At the r2SCAN+rVV10 level, a surface F atom (bonded to 2 In; 0.3 Å below the surface's top heavy atom; one of 3 alike) of fluorinated bixbyite In2O3(111) slab with 3.4 bridge-site F atoms per nm² of surface shows a shortest F–In bond length of 2.21 angstrom and a maximum bond distance r_max(F–In) of 2.29 angstrom.